Calculated properties

Calculations on tetragonal ordered CuI0.5Br0.5 (space group P-4m2, No. 115) with LDA (remark: doubtful: it includes the strain energy of another functional's geometry) yield an energy of mixing from CuI and CuBr in the F-43m structure of 9.552 meV/atom.